orthorhombic ordered Mg₀.₆₂₅Zn₀.₃₇₅ (Cmmm) by PET-MAD-S 1.6 (machine-learned potential) (remark: without LO-TO splitting) → highest phonon wavenumber at q = 0 (without LO–TO splitting) 326 1/cm
monoclinic Cd4 O5 Sr1 (C2/m) by r²SCAN (remark: doubtful: it includes the strain energy of another functional's geometry) → formation energy per atom -1.6 eV/atom
cubic F6 Mo1 Na1 (Fm-3m) by BLYP (remark: doubtful: the average over energy may be far from the value at the Fermi level itself, and can even change the other way) → electronic density of states near the Fermi level (within about 0.2 eV) 0.996 states/eV per atom
Y2ZrO2 (I4/mmm) by r²SCAN → V/N 22 Å³ per atom
cubic Li7 Nb1 (Fm-3m) by PET-OMat-S (machine-learned potential) (remark: doubtful: the cell is unstable against strain in DFT) → polycrystalline shear modulus in the Voigt-Reuss-Hill approximation 10.10 GPa, Young's modulus (Voigt–Reuss–Hill average) 26.44 GPa, c11 27.87 GPa, c12 20.69 GPa, c44 19.53 GPa, Poisson's ratio (Voigt–Reuss–Hill average) 0.309
orthorhombic O5 Ti1 W1 (Amm2), -2% biaxial strain in the (010) plane by SevenNet-l3i5 (machine-learned potential) → V/N 13 Å³ per atom
orthorhombic Ca1 Rh1 Se3 (Cmcm) by r²SCAN → electronic density of states near the Fermi level (within about 0.2 eV) 0.502 states/eV per atom
hexagonal ordered Ni₃Al₀.₅Ga₀.₅Si₂ (P6/mmm) by r²SCAN+rVV10 → V/N 13 Å³ per atom
trigonal ordered Pb₂SnSe₂.₅Te₀.₅ (P3m1), +2.4% shear strain between [1-100] and [11-20] by r²SCAN (remark: doubtful: the gap is so narrow that the bands may be crossed or inverted) → computed lowest direct band-gap energy E_dir 0.177 eV
Mg2CdSn3O6 (Cm) by PBEsol → V/N 17 Å³ per atom
monoclinic Ag1 As1 Li2 S3 Se1 (Cm) by HSE12 → computed VBM–CBM gap 2.8 eV
monoclinic Br2 Cd1 I4 In1 Rb1 (C2), -0.75% biaxial strain in the (001) plane by PBEsol → V/N 41 Å³ per atom
CdFe2O4 (Imma), on the lattice of MgFe2O4 by PBEsol+DMFT → maximum long-time d-shell magnetic moment in the paramagnetic phase 4.691 μB, instantaneous d-shell moment (maximum over sites) 4.720 μB
cubic Ag1 Sb1 Sr2 (Fm-3m) by r²SCAN → theoretical density 5.366 g/cc, average nearest-neighbor distance ⟨d_NN⟩ 3.439 Å, unit-cell edge length a 7.943 Å, average distance from the Ag site to its 8 nearest neighbors 3.439 Å
rhombohedral Lu1 O3 Y1 (R-3c) by SevenNet-l3i5+D3(BJ) (machine-learned potential) (remark: without LO-TO splitting) → highest phonon wavenumber at q = 0 (without LO–TO splitting) 659 1/cm
MnCoZn2 (P4/mmm) by PBEsol → unit-cell edge length a 3.616 Å, c 3.740 Å, theoretical density 8.306 g/cc, average nearest-neighbor distance ⟨d_NN⟩ 2.557 Å